Calculated properties

## orthorhombic silver zinc gallium sulfide AgZnGaS3 in C222_1, #20, temperature: 600, bands: hse06, carriers: holes, doping: 19
phonons at Γ and the response to a field (r2SCAN) results
DC dielectric constant specified in the AMSET settings: 9.0
effective polar phonon energy: 39 meV

## monoclinic Mo2SbAs3O12 in Pm, #6, temperature: 900, bands: hse06, carriers: electrons, doping: 19
phonons at Γ and the response to a field (r2SCAN) results
DC dielectric constant specified in the AMSET settings: 12.1
effective polar phonon energy: 73 meV

## orthorhombic potassium palladium selenide K2PdSe2 in Immm, #71
phonons at Γ and the response to a field (r2SCAN+rVV10) results
DC dielectric constant specified in the AMSET settings: 9.0
effective polar phonon energy: 20 meV

## rhombohedral PbGeO3 (lead metagermanate) in R-3, #148
phonons at Γ and the response to a field (r2SCAN+rVV10) results
DC dielectric constant specified in the AMSET settings: 9.8
effective polar phonon energy: 62 meV